α-quartz SiO₂, P_Si–C_Si, charge +1, C1 symmetry, atom: the defect's C, with 3 O as neighbours / r2SCAN / Einstein frequency along the stiffest axis (all other atoms fixed) 1317 1/cm / ν̃_E (intermediate-stiffness axis, all other atoms fixed) 1282 1/cm / single-atom vibrational frequency in the softest direction with all other atoms frozen 628 1/cm
InGaZnO₄ (P2/m), point defect Os_Ga, Ga and Zn ordered in rows, charge +2, spin 1/2, about Cs symmetry, nucleus: Zn with 4 O at 1.92 to 2.05 Å, 3.26 Å from the atom with the most spin, mean of 2 alike / PBEsol on HSE06 geometries (remark: the isotropic part lacks core polarization) / isotropic part of the zinc-67 hyperfine coupling 11.5 MHz / axial component (A∥ − A_iso)/2 of the ⁶⁷Zn hyperfine tensor 0.46 MHz